Calculated properties

Ti2W3Si4 (space group P21/c)
functional: r²SCAN
Ti 3d electron count per atom (filled states): 3.0
occupied Ti 3d band center relative to the Fermi level: -2.42 eV
W 5d electron count per atom (filled states): 5.3
occupied W 5d band center relative to the Fermi level: -3.47 eV
Si 3p electron count per atom (filled states): 2.9
occupied Si 3p band center relative to the Fermi level: -4.65 eV

CaAg2IrF8 (space group P2/m)
functional: r²SCAN
Ag 4d electron count per atom (filled states): 9.8
occupied Ag 4d band center relative to the Fermi level: -1.42 eV
Ir 5d electron count per atom (filled states): 6.6
occupied Ir 5d band center relative to the Fermi level: -2.99 eV
F 2p electron count per atom (filled states): 5.6
occupied F 2p band center relative to the Fermi level: -4.68 eV

SnGaAg₂Sr (space group I4mm)
functional: r²SCAN
Ag 4d electron count per atom (filled states): 9.8
occupied Ag 4d band center relative to the Fermi level: -5.04 eV
Ga 4s electron count per atom (filled states): 1.4
occupied Ga 4s band center relative to the Fermi level: -6.31 eV
Ga 4p electron count per atom (filled states): 2.7
occupied Ga 4p band center relative to the Fermi level: -2.38 eV

Rh₂RuY₄ (space group I4/mmm)
functional: r²SCAN
Y 4d electron count per atom (filled states): 2.0
occupied Y 4d band center relative to the Fermi level: -2.14 eV
Ru 4d electron count per atom (filled states): 7.6
occupied Ru 4d band center relative to the Fermi level: -1.76 eV
Rh 4d electron count per atom (filled states): 8.4
occupied Rh 4d band center relative to the Fermi level: -2.53 eV

Mo₅V₆As (space group Immm)
functional: r²SCAN
As 4p electron count per atom (filled states): 3.7
occupied As 4p band center relative to the Fermi level: -5.04 eV

Ni₉CrZr₂ (space group P4/mmm)
functional: r²SCAN
Zr 4d electron count per atom (filled states): 3.3
occupied Zr 4d band center relative to the Fermi level: -3.30 eV
Cr 3d electron count per atom (filled states): 5.0
occupied Cr 3d band center relative to the Fermi level: -2.32 eV
Ni 3d electron count per atom (filled states): 8.9
occupied Ni 3d band center relative to the Fermi level: -2.12 eV

FeZrScSi₂ (space group C2/m)
functional: r²SCAN
Sc 3d electron count per atom (filled states): 1.9
occupied Sc 3d band center relative to the Fermi level: -2.07 eV
Zr 4d electron count per atom (filled states): 3.2
occupied Zr 4d band center relative to the Fermi level: -1.86 eV
Fe 3d electron count per atom (filled states): 6.9
occupied Fe 3d band center relative to the Fermi level: -2.26 eV

Zn₃Rh₂Ba (space group P6/mmm)
functional: r²SCAN
Ba 5p electron count per atom (filled states): 6.0
occupied Ba 5p band center relative to the Fermi level: -13.61 eV
Rh 4d electron count per atom (filled states): 8.9
occupied Rh 4d band center relative to the Fermi level: -1.87 eV
Zn 3d electron count per atom (filled states): 10
occupied Zn 3d band center relative to the Fermi level: -7.10 eV

Co₂Y₂La₃ (space group C2/m)
functional: r²SCAN
Co 3d electron count per atom (filled states): 7.8
occupied Co 3d band center relative to the Fermi level: -1.92 eV

PdNiSe₃ (space group P2₁/m)
functional: r²SCAN
Ni 3d electron count per atom (filled states): 8.8
occupied Ni 3d band center relative to the Fermi level: -2.18 eV
Pd 4d electron count per atom (filled states): 9.0
occupied Pd 4d band center relative to the Fermi level: -3.00 eV
Se 4p electron count per atom (filled states): 4.3
occupied Se 4p band center relative to the Fermi level: -3.95 eV

Sc₃Y₂Ge₄ (space group Pnma)
functional: r²SCAN
Y 4d electron count per atom (filled states): 2.1
occupied Y 4d band center relative to the Fermi level: -2.27 eV
Sc 3d electron count per atom (filled states): 1.8
occupied Sc 3d band center relative to the Fermi level: -1.75 eV
Ge 4s electron count per atom (filled states): 1.4
occupied Ge 4s band center relative to the Fermi level: -8.45 eV

CoMnTiHf (space group F4̄3m)
functional: r²SCAN
Hf 5d electron count per atom (filled states): 3.3
occupied Hf 5d band center relative to the Fermi level: -2.42 eV
Ti 3d electron count per atom (filled states): 2.9
occupied Ti 3d band center relative to the Fermi level: -1.96 eV
Mn 3d electron count per atom (filled states): 6.1
occupied Mn 3d band center relative to the Fermi level: -1.31 eV